DFT results

## vertical LaOI/SbI3 heterostructure of monolayers
r²SCAN+rVV10 results
Eb: 9.27 meV/Å²
d_int: 3.81 Å
interlayer dipole step: -0.0213 eV

## vertical phosphorene/PtTe2 heterostructure of monolayers
r²SCAN+rVV10 results
Eb: 19.3 meV/Å²
d_int: 3.51 Å
interlayer dipole step: 0.125 eV

## Cu2WS4 on phosphorene
r²SCAN+rVV10 results
Eb: 14.4 meV/Å²
d_int: 3.34 Å
interlayer dipole step: -0.0119 eV

## vertical PdSe2/MoSSe heterostructure of monolayers
r²SCAN+rVV10 results
Eb: 16.1 meV/Å²
d_int: 3.37 Å
interlayer dipole step: 0.0322 eV

## vertical ZrSSe/W0.5Mo0.5Se2 heterostructure of monolayers
r²SCAN+rVV10 results
Eb: 15.7 meV/Å²
d_int: 3.49 Å
interlayer dipole step: 0.0988 eV

## vertical GeI2/PtSSe heterostructure of monolayers
r²SCAN+rVV10 results
Eb: 12.1 meV/Å²
d_int: 3.65 Å
interlayer dipole step: -0.0965 eV

## vertical In2Se3-oct/MoS2 heterostructure of monolayers
r²SCAN+rVV10 results
Eb: 15.4 meV/Å²
d_int: 3.41 Å
interlayer dipole step: 0.0815 eV

## vertical Ca(OH)2/MoS2 heterostructure of monolayers
r²SCAN+rVV10 results
Eb: 13.9 meV/Å²
d_int: 2.33 Å
interlayer dipole step: -0.189 eV

## CdBr2 on PbBi2Te4
r²SCAN+rVV10 results
Eb: 10.7 meV/Å²
d_int: 3.64 Å
interlayer dipole step: -0.0425 eV

## Mo0.25W0.75Se2 on PtTeSe
r²SCAN+rVV10 results
Eb: 16.1 meV/Å²
d_int: 3.44 Å
interlayer dipole step: -0.109 eV

## vertical SnS/GeBi2Te4 heterostructure of monolayers
r²SCAN+rVV10 results
Eb: 18.4 meV/Å²
d_int: 3.37 Å
interlayer dipole step: -0.0661 eV

## vertical HfSSe/W0.5Mo0.5Se2 heterostructure of monolayers
r²SCAN+rVV10 results
Eb: 15.7 meV/Å²
d_int: 3.53 Å
interlayer dipole step: 0.0575 eV

## vertical PtSeS/W0.75Mo0.25Te2 heterostructure of monolayers
r²SCAN+rVV10 results
Eb: 16.1 meV/Å²
d_int: 3.58 Å
interlayer dipole step: 0.227 eV

## vertical MoSe2/PbI2 heterostructure of monolayers
r²SCAN+rVV10 results
Eb: 11.8 meV/Å²
d_int: 3.66 Å
interlayer dipole step: 0.0603 eV

## vertical PbI2/PtSe2 heterostructure of monolayers
r²SCAN+rVV10 results
Eb: 10.9 meV/Å²
d_int: 3.61 Å
interlayer dipole step: -0.102 eV

## vertical WSe2/BiClTe heterostructure of monolayers
r²SCAN+rVV10 results
Eb: 13.8 meV/Å²
d_int: 3.66 Å
interlayer dipole step: -0.0144 eV

## vertical BN/Bi2Te2Se heterostructure of monolayers
r²SCAN+rVV10 results
Eb: 14.1 meV/Å²
d_int: 3.60 Å
interlayer dipole step: -0.218 eV

## ZrSe2 on BiClTe
r²SCAN+rVV10 results
Eb: 12.6 meV/Å²
d_int: 3.55 Å
interlayer dipole step: 0.115 eV

## YOBr on PtO2
r²SCAN+rVV10 results
Eb: 13.3 meV/Å²
d_int: 3.04 Å
interlayer dipole step: -0.102 eV

## vertical MoSe2/phosphorene heterostructure of monolayers
r²SCAN+rVV10 results
Eb: 18.6 meV/Å²
d_int: 3.48 Å
interlayer dipole step: -0.0362 eV

## vertical WS2/ZrS2 heterostructure of monolayers
r²SCAN+rVV10 results
Eb: 15.7 meV/Å²
d_int: 3.37 Å
interlayer dipole step: -0.0568 eV

## vertical W0.5Mo0.5Te2/MoSeS heterostructure of monolayers
r²SCAN+rVV10 results
Eb: 17.7 meV/Å²
d_int: 3.61 Å
interlayer dipole step: -0.155 eV

## vertical SnSe/In2Se3-tet heterostructure of monolayers
r²SCAN+rVV10 results
Eb: 16.4 meV/Å²
d_int: 3.38 Å
interlayer dipole step: 0.0387 eV

## phosphorene on GaS
r²SCAN+rVV10 results
Eb: 15.2 meV/Å²
d_int: 3.47 Å
interlayer dipole step: 0.0616 eV

## vertical SnSb2Te4/Bi2Te3 heterostructure of monolayers
r²SCAN+rVV10 results
remark: unreliable, as it has next to no gap
Eb: 14.6 meV/Å²
d_int: 3.57 Å
interlayer dipole step: -0.0408 eV

## vertical BiTeCl/BiClTe heterostructure of monolayers
r²SCAN+rVV10 results
Eb: 9.59 meV/Å²
d_int: 3.46 Å
interlayer dipole step: 0.0194 eV

## BiOCl on antimonene
r²SCAN+rVV10 results
Eb: 11.0 meV/Å²
d_int: 3.58 Å
interlayer dipole step: -0.0133 eV

## vertical ZrNBr/In2Se3-tet heterostructure of monolayers
r²SCAN+rVV10 results
Eb: 12.3 meV/Å²
d_int: 3.54 Å
interlayer dipole step: -0.0521 eV

## vertical PbI2/PdS2 heterostructure of monolayers
r²SCAN+rVV10 results
Eb: 11.0 meV/Å²
d_int: 3.43 Å
interlayer dipole step: -0.0554 eV

## vertical InOCl/PtO2 heterostructure of monolayers
r²SCAN+rVV10 results
Eb: 11.2 meV/Å²
d_int: 2.92 Å
interlayer dipole step: -0.0542 eV

## vertical LaOI/SnSe2 heterostructure of monolayers
r²SCAN+rVV10 results
Eb: 10.8 meV/Å²
d_int: 3.70 Å
interlayer dipole step: -0.0575 eV

## MgI2 on HfS2
r²SCAN+rVV10 results
Eb: 11.0 meV/Å²
d_int: 3.55 Å
interlayer dipole step: -0.100 eV